According to r²SCAN, cubic Pt7Hf (Fm-3m) has a bulk modulus B of 256 GPa.

At the r²SCAN+rVV10 level, orthorhombic SnHfLu2S6 (Fdd2) shows a bulk modulus B of 53 GPa.

At the r²SCAN+rVV10 level, orthorhombic Bi7Y8Te9 (Pmm2) shows a bulk modulus B of 63 GPa.

According to r²SCAN, Lu4Hf3O12 (P-1) has a bulk modulus B of 185 GPa.

At the r²SCAN level, cubic Sn5Ag3P6 (I-43m) shows a bulk modulus B of 59 GPa.

According to r²SCAN, CsAlW2O8 (Cmcm) has a bulk modulus B of 83 GPa.

At the r²SCAN+rVV10 level, monoclinic SnSc3KS6 (P2_1/m) shows a bulk modulus B of 55 GPa.

At the r²SCAN level, orthorhombic CuYBaSe3 (Cmcm) shows a bulk modulus B of 50 GPa.

At the r²SCAN+rVV10 level, monoclinic Al2GaSb3 (Cc) shows a bulk modulus B of 57 GPa.

At the r²SCAN level, tetragonal AlGaRu (P4/nmm) shows a bulk modulus B of 183 GPa.

According to r²SCAN+rVV10, tetragonal Ag2CsI3 (P-4m2) has a bulk modulus B of 23 GPa.

According to r²SCAN, triclinic Pt5Ni6 (P1) has a bulk modulus B of 216 GPa.

According to r²SCAN+rVV10, Na4Pt5H2 (P4/mnc) has a bulk modulus B of 86 GPa.

At the r²SCAN level, tetragonal ordered Zr0.5Ti0.5Al3 (P4/mmm) shows a bulk modulus B of 112 GPa.

At the r²SCAN+U+rVV10 level, Mn(H2PO4)2 (C2/c) shows a bulk modulus B of 42 GPa.

At the r²SCAN+U level, orthorhombic NiMoO9P2 (Pnma) shows a bulk modulus B of 45 GPa.

According to r²SCAN, TiW4C5 (P-6m2) has a bulk modulus B of 375 GPa.

According to r²SCAN, Ta3RhGe2C (Fd-3m) has a bulk modulus B of 235 GPa.

At the r²SCAN+rVV10 level, LiInS2 (R-3m) shows a bulk modulus B of 57 GPa.

According to r²SCAN+rVV10, LiInF4 (Pbcn) has a bulk modulus B of 77 GPa.

According to r²SCAN, tetragonal Ti7PtO16 (P-42m) has a bulk modulus B of 191 GPa.

At the r²SCAN level, triclinic RuP (P-1) shows a bulk modulus B of 219 GPa.

At the r²SCAN level, triclinic Zr12O23 (P1) shows a bulk modulus B of 155 GPa.

According to r²SCAN+rVV10, cubic HfTe2 (Fd-3m) has a bulk modulus B of 36 GPa.

At the r²SCAN level, triclinic Ti15PtO32 (P1) shows a bulk modulus B of 214 GPa.

At the r²SCAN+rVV10 level, hexagonal GeH6C2P2O6 (P6_3) shows a bulk modulus B of 19 GPa.

At the r²SCAN level, tetragonal CeSi2 (I4_1/amd) shows a bulk modulus B of 80 GPa.

According to r²SCAN, tetragonal VNb2O3 (P4/mmm) has a bulk modulus B of 234 GPa.

At the r²SCAN level, monoclinic Cr3Gd2O12 (C2/c) shows a bulk modulus B of 76 GPa.

At the r²SCAN+rVV10 level, Ba7Bi2Te4 (P1) shows a bulk modulus B of 29 GPa.

At the r²SCAN+rVV10 level, rhombohedral Y7CaSi8Te24 (R3) shows a bulk modulus B of 25 GPa.

According to r²SCAN+D4, orthorhombic Hg3Ra5Sb (Cmmm) has a bulk modulus B of 20 GPa.